{"formula": "bare (111)-oriented copper surface", "case": "Br atom (in BrH2Si; bonded to Si, and to Cu of the surface) of reacted SiH2Br2 (split into BrH2Si (on Cu) and Br (on Cu)), coverage 1.14 per nm²", "xc": "r2SCAN ΔSCF on r2SCAN+rVV10 geometries", "remark": "its lab check passed, but had no case like this; other products may be lower", "Br 3d5/2 binding energy (referenced to the Fermi level, calibrated to one measured line) [eV]": 69.10}
{"formula": "(0001) face of beta-Si3N4 carrying 6.0 OH and 6.0 NH groups per square nanometer", "case": "etch step (*N)2(*NH)Si(OH) + HF(g) + HF(g) → (*N)(*NH)SiF(OH) + *NH + HF(g) (HF breaking the Si-N back bond (to *N), with a second HF as the proton's relay), 1.50 nm² cell", "xc": "r2SCAN+rVV10", "remark": "this method missed its lab check on barriers; a higher saddle may lie on the way; the saddle may be that of another motion; the surface is metastable, as it has a lower form", "activation energy Ea with respect to the adsorbed reactant state [eV]": 1.31, "transition-state energy relative to the separated reactants [eV]": 0.03, "Ea,rev (from adsorbed products) [eV]": 0.77}
{"formula": "hydroxylated monoclinic HfO2(001), with 7.6 bridging OH per nm²", "case": "reaction O-H* + O-InMe2* → (O)2InMe* + CH4 (later ligand exchange; following O-H* + InMe3 → O-InMe2* + CH4; the grafted In is bonded to two O of the surface), 1.06 nm² cell", "xc": "HSE06-D3(BJ)//r2SCAN+rVV10", "E_LUMO of the reacted slab vs. vacuum (any gas-phase product removed) [eV]": -1.42}
{"formula": "low-k organosilicate glass (SiCOH) with a 1:1 CH3:Si ratio (Si22C22O33H66 supercell)", "case": "reaction Si-CH3 + HBr → Si-Br + CH4 of one molecule with one Si-CH3 bond, at one 1.84 Å bond picked as typical, with the attacked Si bonded to O at 1.63, O at 1.63, O at 1.63 and C at 1.84 Å, and the leaving C to 3 H and 1 Si at angles of 111°, 111° and 111° to the bond", "xc": "PBE0-D3(BJ) on r2SCAN+rVV10 geometries", "remark": "not checked against measurements; the glass is a bond-switching model", "reactant complex energy with respect to the isolated molecule and the empty glass [eV]": -0.14}
{"formula": "one Ne atom on free-standing pristine monolayer 1H-MoTe2", "case": "in its physisorption well", "xc": "r2SCAN+rVV10", "distance d from the membrane midplane [Å]": 5.04, "net Bader charge of neon [e]": -0.01, "shortest guest–sheet Ne–Te distance [Å]": 3.78, "displacement of the most displaced sheet atom [Å]": 0.00, "net spin magnetisation [Bohr magnetons]": 0.00}
{"formula": "hydroxylated alpha-Al2O3 (0001) surface with 15.3 bridging OH groups per square nanometre", "case": "reaction O-H* + CoCp(CO)2 → O-Co(CO)2* + CpH (first ligand exchange), 1.37 nm² cell", "xc": "r2SCAN+rVV10", "remark": "not checked against measurements", "reactant adsorption energy (negative if bound) [eV]": -0.82, "ΔE_rxn from the separated reactants to the adsorbed products, prior to desorption [eV]": 1.68}
{"formula": "Si–Ge oxidation by HOCl(aq) in SiGe modeled as the SiH2(GeH3)-GeH3 cluster", "case": "3 further explicit waters, etchant at 1 mol/L, one-step oxidation", "xc": "r2SCAN-D4/SMD//B3LYP-D4", "remark": "this method missed its lab check", "free energy of the pre-reaction complex with respect to the isolated reactants at 25 °C [kJ mol⁻¹]": 26.0, "Gibbs energy of the transition state relative to the separated reactants (Si-O forms, Ge-O forms, Si-Ge breaks, O-Cl breaks and H transfer, 25 °C) [kJ/mol]": 68.0, "free energy of the product complex with respect to the isolated reactants at 25 °C [kJ mol⁻¹]": -337.7}
{"formula": "polar orthorhombic (Pca21) ZrO2 with Ca on 6.25% of the cation sites and compensating vacancies on 3.12% of the O sites", "case": "(001) film at +2% biaxial strain, one quasi-random Zr30Ca2O62 cell, uniform polarization reversal with oxygen crossing the cation planes, through Pbcm", "xc": "GGA-PBEsol", "remark": "the same calculation in r2SCAN+rVV10 missed its lab check; the polar phase is strongly distorted; real films switch at far lower fields", "intrinsic coercive field for forward switching, from the steepest slope of the energy path [MV/cm]": 15.3, "intrinsic coercive field from the maximum slope of the switching path, backward [MV/cm]": 17.2}
{"formula": "orthorhombic iridium monosilicide", "sg": "Pnma, No. 62", "case": "V_Si–He complex, He next to 6 Ir and 2 Si, including the vacancy's formation, He taken from He gas, removed Si referred to the pure element", "xc": "PBEsol on rescaled r2SCAN geometries", "remark": "not checked against measurements", "dissolution energy neglecting zero-point vibrations [eV]": 5.18, "heat of solution with the ZPE correction calculated in r2SCAN [eV]": 5.25}
{"formula": "one V atom on suspended single-layer 1H-MoSe2 with a vacancy cluster of one Mo plus its six nearest-neighbour Se atoms", "case": "where it lands", "xc": "r2SCAN+rVV10", "net Bader charge of V [e]": 1.21, "Hirshfeld moment on V [Bohr magnetons]": 2.21, "M_tot [Bohr magnetons]": 5, "distance of closest approach between V and Se atoms [Å]": 2.47, "distance of closest approach between V and Mo atoms [Å]": 3.02}
{"formula": "amorphous multicomponent oxide with In, Ga and Zn cations in a mole ratio of 2:1:1", "case": "In atom (neighbours O at 2.08, 2.10, 2.18, 2.25, 2.30 and 2.55 Å; nearest metal Ga at 3.11 Å; 2.35 Å from the defect) at an O vacancy with one H 2.4 Å away (charge 0; as H on metal; the missing O was bonded to 1 In and 2 Ga; the metals nearest to the vacant site are In at 1.8 Å, In at 2.4 Å, Ga at 2.6 Å, Zn at 3.0 Å and Ga at 3.5 Å)", "xc": "r²SCAN", "remark": "a learned potential made the glass; this form is never the stable one in HSE06", "s-channel spin population in the atom's projector augmented-wave sphere [electrons]": 0.000, "p contribution to the atom's net spin in its projector augmented-wave (PAW) sphere [electrons]": 0.002, "d-orbital spin population in the atom's PAW sphere [electrons]": 0.005}
{"formula": "Mg substituting for Al at the Σ3 (112)[1-10] symmetric tilt grain boundary in CsCl-type IrAl", "case": "one solute atom per 0.88 nm²", "xc": "RPBE", "remark": "not checked against measurements", "solute binding energy at the most stable site relative to a substitutional site in bulk IrAl, negative if bound [eV]": 0.07}
{"formula": "ordered Hf0.5Zr0.5O2", "sg": "Pc, No. 7", "case": "V_O-Y_Zr associate, polar orthorhombic phase, Hf and Zr in alternate (001) planes, charge +2, spin 1/2, on the O site with 1 Hf and 2 Zr at a mean 2.11 Å, about C1 symmetry, nucleus: Y with 7 O at 2.18 to 2.79 Å, part of the defect, 2.35 Å from the atom with the most spin", "xc": "PBEsol on HSE06 geometries", "N↑ − N↓ in the atom's Voronoi cell [electrons]": 0.000}
{"formula": "amorphous multicomponent oxide with In, Ga and Zn cations in a mole ratio of 1:4:1", "case": "O atom (bonded to 1 In and 2 Ga at 1.83 to 2.20 Å), defect-free, quenched sample 6", "xc": "r²SCAN", "remark": "such values missed their lab check; a learned potential made the glass", "¹⁷O quadrupolar coupling constant C_Q [MHz]": 5.23, "EFG asymmetry parameter η": 0.26}
{"formula": "H-covered GaP(001)-2×2", "case": "reaction GaCl3(g) + H* → GaCl2* + HCl(g) (exchange with a surface group; the molecule's Cl atom bonds to the surface group's H atom, and the rest of the molecule stays on the surface) at a surface P atom, one H on each dimer, 1.18 nm² cell", "xc": "r2SCAN+rVV10", "ΔZPE_ads (pre-reaction state) [eV]": 0.02, "ZPE contribution to ΔE_rxn (separated products relative to separated reactants) [eV]": -0.07}
{"formula": "heavily silicon-doped AlAs (F-43m, 1.4×10²¹ dopant atoms/cm³ on 6.25% of the aluminum sites)", "case": "periodic array of neutral dopants, at the undoped r2SCAN lattice, no spin-orbit coupling", "xc": "HSE06 on r2SCAN geometries", "remark": "this method missed its lab check", "computed band gap change of the undoped host at the same electron concentration in a jellium background [eV]": -0.069, "optical effective mass for the same electron doping modelled by a uniform neutralising background instead of dopants [m_0]": 0.417, "unscreened free-carrier plasma energy of the undoped crystal with as many electrons and a uniform neutralising background [eV]": 2.13}
{"formula": "a single Ga adatom on Fe(100)", "xc": "RPBE", "remark": "the same calculation in r2SCAN+rVV10 missed its lab check on barriers", "activation energy for adatom hopping along the easiest direction [eV]": 0.658, "activation barrier for atomic exchange between the adatom and the surface layer [eV]": 0.659}
{"formula": "low-cristobalite SiO2(101) carrying 4.9 single (Q³) SiOH groups per 100 Å²", "case": "reaction O-Ga(NMe2)2* + NH3 → O-Ga(NH2)(NMe2)* + HNMe2 (co-reactant's ligand exchange; following O-H* + Ga(NMe2)3 → O-Ga(NMe2)2* + HNMe2; the grafted Ga is bonded to one O and one OH of the surface), 1.63 nm² cell", "xc": "HSE06-D3(BJ)//r2SCAN+rVV10 with a ωB97M-V cluster correction", "remark": "r2SCAN+rVV10 missed its lab check on barriers; a barrierless path may exist; a higher saddle may lie on the way; the saddle covers only a later part of the step", "reaction barrier with respect to the adsorbed initial state [eV]": 0.22, "transition-state energy relative to the separated reactants [eV]": -0.64}
{"formula": "wurtzite gallium nitride", "case": "Sn_Ga-Fe_Ga associate, charge 0, spin 2, about Cs symmetry, nucleus: Ga with 4 N at 1.92 to 1.96 Å, 3.08 Å from the atom with the most spin, mean of 2 alike", "xc": "PBEsol on HSE06 geometries", "remark": "the isotropic part lacks core polarization", "⁶⁹Ga isotropic hyperfine coupling [MHz]": 9.02, "⁶⁹Ga anisotropic hyperfine parameter b (A∥ = a + 2b) [MHz]": 0.85}
{"formula": "the reaction CF2O* → CF2* + O* on Ir(100)", "xc": "optB88-vdW//rev-vdW-DF2", "remark": "the same calculation in rev-vdW-DF2 missed its lab check", "intrinsic activation energy of the surface step, from the adsorbed reactant [eV]": 0.53, "transition-state level on the energy profile, with the gas-phase reactant as zero [eV]": -0.17}
{"formula": "splitting of Co(CO)3(NO)* into Co(CO)2(NO)* and CO* on the silicon-terminated (111) face of CoSi2 already carrying 5.4 adsorbed iodine atoms per square nanometer", "case": "1.12 nm² cell", "xc": "rev-vdW-DF2", "remark": "this method missed its lab check on clean surfaces' barriers; DFT didn't follow the whole path; the clean surface's value is doubtful; it binds differently on the clean surface", "ΔΔE_TS (covered − clean, each vs. gas phase) [eV]": 0.22}
{"formula": "O on C's site with added H near the interface of nitrided SiO2 on the polar faces of 4H-SiC", "case": "3.3 Å into the 4H-SiC from interface 1, the Si face, (0001), of 4H-SiC against nitrided SiO2", "xc": "HISS", "remark": "one site in one model; not checked against measurements", "hydrogen binding energy (positive when bound, relative to the free atom) for a charge-conserving reaction at q = +2 [eV]": -0.84, "hydrogen binding energy (positive when bound, relative to the free atom) for a charge-conserving reaction at q = +1 [eV]": 2.42, "hydrogen binding energy (positive when bound, relative to the free atom) for a charge-conserving reaction at q = 0 [eV]": 1.81, "H binding energy Eb (vs. free atom, positive = bound, EF at the 4H-SiC VBM) [eV]": 1.09, "energy gain on capture of a neutral H atom from vacuum (Fermi level at the centre of the 4H-SiC gap, positive if exothermic) [eV]": 2.08, "BE w.r.t. free H atom (positive = bound, EF at 4H-SiC CB edge) [eV]": 1.97}
{"formula": "the reaction Ru(cymene)(chd)(g) + O2(g) → Ru(s) + cyclo[C(C(CH2)(CH3))CHCHC(CH3)CHCH](g) + C6H6(g) + 2 H2O(g)", "case": "chd: 1,3-cyclohexadiene, cymene: p-cymene", "xc": "CCSD(T) with measured sublimation enthalpies", "ΔH_298K for the reaction [eV]": -4.47}
{"formula": "cubic magnesium oxide", "sg": "Fm-3m, No. 225", "case": "Cu_Mg, net spin 1 μB at charge 0 and 0 μB at charge -1", "xc": "HISS", "remark": "this method missed its lab check", "(0/1-) defect level above the top of the valence band [eV]": 4.38, "(0/1-) defect level below the bottom of the conduction band [eV]": 3.43}